the gas-phase dissociative ionization e⁻ + GaH2Cl → GaHCl⁺ + H + 2 e⁻ was studied in r²SCAN-D4//ωB97X-D3(BJ) (remark: not checked against measurements), where its thermochemical threshold energy at 0 K equals 10.87 eV. the selenium–rubidium neutral-atom pair in isolation (lowest state found, impact parameter b = 0, vs. Ecm) was studied in scalar-relativistic LDA (remark: not checked against measurements), where its distance of closest approach (at 1000 eV) equals 0.618 Å and its distance of closest approach (at 3000 eV) equals 0.4338 Å. Within optB88-vdW//rev-vdW-DF2, ZnCl_ads + H_ads → Zn_ads + HCl_ads on the (111) surface of rhodium (remark: the same calculation in rev-vdW-DF2 missed its lab check; no saddle, and the path may rise further) is found to have an energy of the proposed path's top above the separately adsorbed reactants of 1.31 eV. the gas-phase reaction [CuEt]2 → 2 CuEt was studied in a collision-limit estimate on ωB97M-V//PBE0-D3(BJ) (remark: not checked against measurements; unsure, as CCSD(T) disagrees; the dimer is a loose pair), where its log10 of an upper bound on the high-pressure rate constant in s⁻¹ (200 °C) equals 6.7, its log10 of an upper bound on the high-pressure rate constant in s⁻¹ (300 °C) equals 8.9 and its log10 of an upper bound on the high-pressure rate constant in s⁻¹ (400 °C) equals 10.3. Within transition-state theory on HSE06-D3(BJ)//r²SCAN+rVV10, the reaction O-H* + HfCl4 → O-HfCl3* + HCl at a full inhibitor layer of 1,3-diisopropylimidazol-2-ylidene (bound by IiPr + H* → C9H17N2*; 0.7 per nm²) on OH-terminated amorphous SiO2 (4.1 OH nm⁻²) (A = 1.45 nm², P = 10 Pa) (remark: not checked against measurements; one patch of a glass that a learned potential made; the slab has a lower form; with estimated vibrations) is found to have a Arrhenius activation energy of the reaction from the adsorbed state (250 °C) of 1.22 eV, a log10 of the rate constant of the reaction from the adsorbed state in s⁻¹ (250 °C) of 1.4, a log10 of the reverse rate constant in s⁻¹ (250 °C) of 3.3, a Arrhenius activation energy of desorption of the gaseous product (250 °C) of 0.32 eV, a log10 of the rate constant of desorption of the gaseous product in s⁻¹ (250 °C) of 12.5 and a log10 of the reaction probability per collision (250 °C) of 0.0. an isolated pair of neutral Ti and Ru atoms (lowest electronic state found, classical scattering by the repulsive part of the potential, Ti striking Ru at rest, by laboratory energy) was studied in scalar-relativistic r²SCAN (remark: not checked against measurements), where its nuclear stopping cross section (at 147 eV) equals 228 eV Å², its nuclear stopping cross section (at 442 eV) equals 451 eV Å², its nuclear stopping cross section (at 1474 eV) equals 861 eV Å² and its nuclear stopping cross section (at 4421 eV) equals 1320 eV Å². the reaction Ni(acac)* + H* → Ni* + Hacac* on Ni(111) (Hacac: acetylacetone (enol), acac: acetylacetonate) was studied in rev-vdW-DF2 (remark: the saddle is only one stage's, and another may be higher; DFT didn't follow the whole path), where its Ni-O distance in the transition state (breaking bond) equals 2.44 Å, its O-H distance in the transition state (forming bond) equals 0.98 Å, its magnitude of the transition state's imaginary frequency (rigid slab) equals 53 cm-1, its net Bader charge on the adsorbate in the transition state equals -0.42 e and its zero-point correction to the forward barrier equals 0.05 eV. The reaction C2H3O2* + NH3 → AcOH + NH2* at a full inhibitor layer of acetic acid (bound by AcOH → C2H3O2* + ½ H2; 7.6 per nm²) on bare (0001) face of ruthenium (cell footprint 1.57 nm²) was studied in RPBE//r²SCAN+rVV10 (remark: r2SCAN+rVV10 missed its lab check on layers' densities and losses), where its transition-state energy (relative to the separated reactants) equals 2.16 eV, its reaction energy (from the separated reactants to the adsorbed products) equals 2.00 eV, its reaction energy (from the separated reactants to the separated products) equals 0.29 eV and its desorption energy of the gaseous product equals -1.71 eV. The etch step *MoF3 + *F → MoF4(g) (the Mo is an adatom, and takes F from the terrace) on Mo(110) with a terrace F coverage of 3.6 nm⁻² (simulation cell with a 1.12 nm² cross-section parallel to the surface) was studied in r²SCAN+rVV10 (remark: not checked against measurements; the open-shell product is less sure), where its overall barrier (largest rise from any state to a later one, desorption included) equals 4.39 eV. gaseous Si(CF3)Cl (name: chloro(trifluoromethyl)silicon) was studied in B2GP-PLYP-D3(BJ)//ωB97X-D3(BJ) (remark: not checked against measurements), where its vertical ionization energy equals 9.97 eV, its adiabatic ionization energy equals 9.47 eV, its vertical electron affinity equals 1.51 eV and its anion vertical detachment energy equals 1.94 eV. Within PBEsol on r²SCAN+rVV10 geometries, perovskite SrTiO3 with 2 Y substituting for Sr and 1 Sr vacancy per 4 formula units (lowest-energy configuration found, zero stress, space group Pm, pseudocubic axes with a ≤ b ≤ c) (remark: this method missed its lab check) is found to have an optical permittivity along a of 5.79, an optical permittivity along b of 5.85 and an optical permittivity along c of 6.14. atomic F adsorbed on amorphous HfO2 with 6.7 F per nm² (surface coverage 0.84 /nm²) was studied in RPBE-D3//r²SCAN+rVV10 (remark: not checked against measurements; one small patch, and a learned potential made the glass; the surface is metastable, as it has a lower form), where its adsorption energy (negative if bound) equals -2.67 eV and its adsorption energy (against half a free F2 molecule) equals -1.69 eV. Randomly placed Al vacancies in TiAl in P4/mmm (2.9 per 100 lattice sites, or 6% of the Al sites) was studied in GGA-PBEsol, where its typical distance from Al to the nearest Al equals 2.79 Å, its typical distance from Al to the nearest Ti equals 2.80 Å and its typical distance from Ti to the nearest Ti equals 2.79 Å. Within r²SCAN, an O atom (bonded to 2 In and 1 Ga; 3.63 Å from the defect) at an O vacancy (charge 0; the missing O was bonded to 3 In; nearest metals In at 1.9 Å, In at 2.0 Å, In at 3.0 Å, Zn at 3.3 Å and In at 3.6 Å) in amorphous InGaZnO4 of low density (4.75 g/cm³) (remark: such values missed their lab check; a learned potential made the glass; the sign means little, as η is near 1) is found to have a quadrupole coupling C_Q of ¹⁷O of 3.73 MHz and a field-gradient asymmetry η of 0.95. Within ωB97X-D3(BJ), gaseous CoF3⁻ (quartet, anion of: cobalt trifluoride) is found to have a zero-point energy of 0.121 eV. Within HSE, polar orthorhombic (Pca21) Hf0.5Zr0.5O2 with Ba on 6.25% of the cation sites and compensating vacancies on 3.12% of the O sites (stress-free, one quasi-random Hf15Zr15Ba2O62 cell, single domain, axis 1 the long one and 3 along the polarization as counted from fluorite) (remark: not checked against measurements) is found to have a piezoelectric constant e33 of -1.40 C/m², a piezoelectric constant e31 of -1.89 C/m², a piezoelectric constant e32 of -2.04 C/m², a piezoelectric constant e15 of -0.52 C/m² and a piezoelectric constant e24 of 0.38 C/m². Li_i in beta-Si3N4 (q = +1, defect density 1×10²⁰ cm⁻³, without phonon-carrier scattering) was studied in r²SCAN + T-matrix and Boltzmann transport (remark: this method missed its lab check on dopants that give free carriers; the defect's scattering is probably a little low; this method makes the pure crystal's conductivity far too high; rough, as an atom is too loosely held to be harmonic), where its mean phonon-defect scattering rate from the force-constant change alone (2 THz) equals 0.11 ns⁻¹, its mean phonon-defect scattering rate from the force-constant change alone (3 THz) equals 0.90 ns⁻¹, its mean phonon-defect scattering rate from the force-constant change alone (4 THz) equals 1.2 ns⁻¹, its mean phonon-defect scattering rate from the force-constant change alone (6 THz) equals 6.4 ns⁻¹, its mean phonon-defect scattering rate from the force-constant change alone (8 THz) equals 30 ns⁻¹ and its mean phonon-defect scattering rate from the force-constant change alone (12 THz) equals 25 ns⁻¹. Re on In's site in zinc-blende InAs in F-43m (with the pure elements as reservoirs) was studied in HSE (remark: a hybrid suits this metal reservoir poorly; not checked against measurements), where its formation energy with Fermi level in mid gap equals 2.92 eV, its most stable charge with Fermi level in mid gap equals 1 e, its formation energy with Fermi level at valence band top (charge +2) equals 2.64 eV, its formation energy with Fermi level at valence band top (charge +1) equals 2.71 eV and its formation energy with Fermi level at valence band top (charge 0) equals 3.08 eV. Within r²SCAN, an O atom (bonded to 2 In and 1 Ga; 3.14 Å from the defect) at an O vacancy (charge +2; the missing O was bonded to 1 In and 2 Ga; nearest metals In at 1.9 Å, Ga at 2.0 Å, Ga at 2.1 Å, In at 3.3 Å and In at 3.4 Å) in a-In-Ga-O (cation ratio In:Ga = 1:2) (remark: not checked against measurements; a learned potential made the glass; includes a lasting rearrangement of the glass; without the cell's charged background, about 0.2 eV higher per unit of positive charge; with the core hole its sign may differ) is found to have an initial-state O 1s binding-energy shift (relative to its element's mean in the defect-free film) of 0.25 eV and an initial-state O 1s binding-energy shift (relative to the same atom without the defect) of 0.24 eV. an As DB (neighbors: 2 Ga, 1 Al) near the Al2O3/GaAs(001) interface (As-terminated GaAs) (1.0 Å into the GaAs from interface 2, the lower As-terminated (001) face of GaAs against Al2O3, total charge 0, reaction: As-H → bare As + H in a nearby bond) was studied in r²SCAN + harmonic transition-state theory (remark: one path at one site in one model; the bonds that change differ from those named; the products have a lower arrangement; only H's modes are counted; no tunnelling; not checked against measurements), where its kinetic isotope effect on the reverse rate, hydrogen over deuterium (at 125 °C) equals 2.2 and its kinetic isotope effect on the reverse rate, hydrogen over deuterium (at 400 °C) equals 1.8. N adsorbed on Al(111) (nitrogen in the energetically favored site, area density 2.0 nm⁻²) was studied in RPBE on rescaled rev-vdW-DF2 geometries (remark: the same calculation in rev-vdW-DF2 missed its lab check on pure metals), where its adsorption energy (N taken from gaseous NH3 minus 3/2 H2, negative if exothermic) equals 0.11 eV. An In atom (neighbours O at 2.12, 2.16, 2.19, 2.20, 2.30 and 2.60 Å; nearest metal In at 3.33 Å; 6.97 Å from the defect) at an O vacancy (charge +1; the missing O was bonded to 2 In and 2 Zn; nearest metals In at 2.0 Å, Zn at 2.2 Å, Zn at 2.6 Å, In at 3.2 Å and In at 3.5 Å) in amorphous In-Ga-Zn oxide (In:Ga:Zn = 4:2:3) was studied in LAK on r²SCAN geometries (remark: not checked against measurements; a learned potential made the glass; it may ionize in a larger cell; the isotropic part lacks core polarization; this form is never the stable one in HSE06), where its isotropic ¹¹⁵In hyperfine coupling equals 147 MHz, its principal ¹¹⁵In hyperfine value (smallest in size) equals 145 MHz, its principal ¹¹⁵In hyperfine value (middle in size) equals 146 MHz and its principal ¹¹⁵In hyperfine value (largest in size) equals 150 MHz. Within r²SCAN, a Ge dangling bond (backed by three Si) with added H near the interface of SiO2 on relaxed Si0.75Ge0.25(001) (in the Si0.75Ge0.25, 0.6 Å away from interface 2) (remark: one site in one model; a lower structure may be missing; the same calculation in HSE06 missed its lab check) is found to have a binding energy (positive if bound) relative to a free H atom (charge 0 before and after) of 3.17 eV, a binding energy (positive if bound) relative to a free H atom (Fermi level at the VBM of Si0.75Ge0.25) of 3.17 eV, a binding energy (positive if bound) relative to a free H atom (Fermi level at mid-gap of Si0.75Ge0.25) of 3.17 eV and a binding energy (positive if bound) relative to a free H atom (Fermi level at the CBM of Si0.75Ge0.25) of 2.96 eV. Within r²SCAN, an In atom (bonded to 5 O; to 6 O without the defect; 3.96 Å from the defect) at interstitial H (charge -1; as a hydroxyl; nearest metals Zn at 2.5 Å, Zn at 2.6 Å, In at 2.6 Å, In at 2.6 Å and In at 2.8 Å) in a-In-Zn-O (cation ratio In:Zn = 2:1) (remark: not checked against measurements; a learned potential made the glass; it may ionize in a larger cell; metals trap two of the electrons, and in HSE06 such forms are almost never as stable as charge +1; includes a lasting rearrangement of the glass; without the cell's charged background, about 0.2 eV higher per unit of positive charge; with the core hole its sign may differ) is found to have an initial-state In 1s binding-energy shift (relative to its element's mean in the defect-free film) of 0.65 eV and an initial-state In 1s binding-energy shift (relative to the same atom without the defect) of 0.47 eV. Within r²SCAN+rVV10//rev-vdW-DF2, Ir(CH2CHCH2)(CO)2* → Ir(CH2CHCH2)(CO)* + CO* over the Si-terminated (011) facet of IrSi (b < a < c) (remark: the same calculation in rev-vdW-DF2 missed its lab check; the barrier may be too low, as DFT didn't follow the whole path) is found to have an activation barrier from the adsorbed reactant of 0.76 eV. SiH3Br(ads) on Mo5Si3(110) with Si termination was studied in rev-vdW-DF2, where its shortest bond from adsorbate Si to surface Mo equals 2.53 Å, its shortest bond from adsorbate H to surface Mo equals 1.79 Å, its longest Si-H bond length within the adsorbate equals 1.73 Å and its Si-Br bond length within the adsorbate equals 2.27 Å. Within harmonic transition-state theory on r²SCAN+rVV10//rev-vdW-DF2, CH3O_ads → CH3_ads + O_ads on silicon-terminated TiSi2(111) with the C54 structure (remark: the same calculation in rev-vdW-DF2 missed its lab check on barriers; a lower minimum than the products' lies just after the saddle) is found to have a log10 of the backward rate constant in s⁻¹ (300 °C, per site at unit coverages) of -8.0. the reaction SiHCl2* → SiHCl* + Cl* on Si-terminated ZrSi2(021) (axes c < a < b) was studied in harmonic transition-state theory on r²SCAN+rVV10//rev-vdW-DF2 (remark: the same calculation in rev-vdW-DF2 missed its lab check on barriers), where its log10 of the forward rate constant in s⁻¹ (200 °C) equals 7.7, its log10 of the forward rate constant in s⁻¹ (300 °C) equals 8.5, its log10 of the forward rate constant in s⁻¹ (400 °C) equals 9.0 and its log10 of the backward rate constant in s⁻¹ (300 °C, per site at unit coverages) equals 2.4. Within r²SCAN+rVV10, the reaction Ge2H6(g) → GeH3* + GeH3* (dissociative adsorption; the two halves go to facing atoms of two dimer rows) at whichever two nearby dimer atoms give the lowest path (bare Ge and bare Ge) on clean germanium (001) 2×1 surface under an equibiaxial in-plane strain of −1.5% (cell cross-section 2.48 nm² parallel to the surface) (remark: not checked against measurements) is found to have an adsorption energy before reaction (negative if bound) of -0.57 eV, a reaction energy (from the separated reactants to the product) of -1.52 eV and a reaction energy (from the separated reactants to the product, at the best site found) of -1.96 eV. Vacancy-mediated Au diffusion on the Ir sublattice in Ir (path: the lowest for long-range travel) was studied in r²SCAN, where its migration barrier equals 2.75 eV. Within CCSD(T)//ωB97X-D3(BJ), electron-impact cracking of SiHBr3 gas to SiBr3⁺ + H + 2e⁻ (remark: not checked against measurements) is found to have a thermochemical threshold energy at 0 K of 11.34 eV. A C atom (bonded to 3 F and C) of intact adsorbed CF3COOH on hydroxylated α-Al2O3(0001) slab carrying 15.3 bridging OH groups per square nanometer of surface (at a coverage of 0.73/nm²) was studied in r²SCAN ΔSCF on r²SCAN+rVV10 geometries (remark: not checked against measurements; partly dissociated, with a bond stretched by over 18%), where its core-level C 1s binding-energy shift (relative to C bonded to 3 F and C in gaseous CF3COOH) equals -2.25 eV, its initial-state part of the C 1s shift (relative to C bonded to 3 F and C in gaseous CF3COOH) equals -1.41 eV and its final-state (screening) part of the C 1s shift (relative to C bonded to 3 F and C in gaseous CF3COOH) equals -0.84 eV.